DD-PBE0 on HSE06 geometries run on 4H-SiC in P63mc, interstitial C, 4H polytype, charge -1, spin 1/2, about Cs symmetry, nucleus: C with 4 Si at 1.86 to 1.89 Å, 2.79 Å from the atom with the most spin, mean of 2 alike finished: A_iso(¹³C) = 15.8 MHz, ¹³C anisotropic hyperfine parameter b (A∥ = a + 2b) = 2.50 MHz, site spin magnetisation (Voronoi-cell integration) = 0.024 electrons
HSE06 run on C in Fd-3m, cubic, substitutional F, charge -1, spin 1, about C3v symmetry, nucleus: C with 4 C at 1.54 to 1.56 Å, 2.56 Å from the atom with the most spin, mean of 6 alike finished: A_iso(¹³C) = 4.17 MHz, ¹³C anisotropic hyperfine parameter b (A∥ = a + 2b) = 0.65 MHz, site spin magnetisation (Voronoi-cell integration) = 0.006 electrons, integrated s spin density inside the atomic PAW sphere = 0.001 electrons, atomic p spin population ρp (PAW sphere) = 0.004 electrons